Formula & Symmetry & Case & Method & Result \\
\hline
KCdP & P-6m2 & - & DFT-r2SCAN & average volume per atom 28.2 Å3/atom \\
SrCaInN & Cmcm & - & DFT-r2SCAN & net magnetic moment μ 0.00 Bohr magnetons per atom \\
SrSeO3 & Pnma & - & DFT-r2SCAN & calculated band gap E$_g$ 4.40 eV \\
Eu$_2$BrClF$_2$ & P4mm & - & DFT-r2SCAN & calculated minimum direct band gap 1.18 eV \\
MgAgCs$_2$F$_6$ & P4/mmm & double counting: following, kelvin: 600 & PBEsol+DMFT at 600 K, paramagnetic & long-time local moment from DMFT 0.9 Bohr magnetons; maximum root-mean-square z component of the instantaneous local moment in DMFT 0.94 Bohr magnetons \\
ThAcPS$_3$ & P2$_1$/m & - & DFT-r2SCAN & average volume per atom 23.6 Å3/atom \\
ScNiLa$_2$O$_6$ & P2$_1$/c & - & r²SCAN+U & average volume per atom 12.4 Å3/atom \\
KCsS$_3$ & Cmc2$_1$ & start: r²SCAN & G0W0 from r²SCAN & minimum direct G0W0 band gap (r2SCAN starting point) 3.59 eV; minimum direct gap minus fundamental gap from G0W0 on top of r2SCAN 0.10 eV \\
Mn$_2$BeCs$_2$Se$_4$ & P4$_2$/nnm & - & DFT-HSE06 & calculated band gap E$_g$ 3.30 eV \\
Mn$_3$Li$_6$O$_2$F$_8$ & Pm & - & r²SCAN+U & largest local moment 4.11 Bohr magnetons; μ_0M_s 0.00 T; E(lowest non-FM order) − E(FM) -115 meV per magnetic atom \\
In$_2$ZnYb$_2$Li & P-6m2 & - & DFT-r2SCAN & ρ 7.66 g cm⁻³; formation energy with respect to competing phases 77 meV per atom; cohesive energy (E$_{coh}$) 2.40 eV/atom; electronic density of states at the Fermi level N(E$_F$) 0.87 per eV per atom \\
Ta4Mo4NiSe & P4/nmm & - & r²SCAN+rVV10 & formation energy from the elements -0.28 eV/atom \\